Calculated properties

Q: What does PBE+D3(BJ) give for an antimony-on-sulfur substitution (site 2 of 3) in SSeSn (space group P3m1) (1 out of 12) (remark: doubtful: the moment doesn't fit the electron count, so bands are partly filled on this k-mesh)?
A: The M_tot per cell is 0.695 μB and the maximum site-projected spin moment is 0.085 μB.

Q: What does AM05 give for a neutral sodium-on-nickel antisite in Na2NiO2 (space group Immm) (calculated in a cell of 35 atoms)?
A: The M_tot per cell is 1 μB and the maximum site-projected spin moment is 0.172 μB.

Q: What does B3LYP give for a neutral Mg vacancy (6-fold site) in Mg3Sb2 (space group P-3m1) (30-atom cell) (remark: doubtful)?
A: The M_tot per cell is 0.497 μB and the maximum site-projected spin moment is 0.033 μB.

Task: estimate the DFT-PBE result for a neutral zirconium vacancy defect in tetragonal zirconium oxide (calculated in a cell of 24 atoms).
Answer: M_tot per cell 4 μB and maximum site-projected spin moment 0.659 μB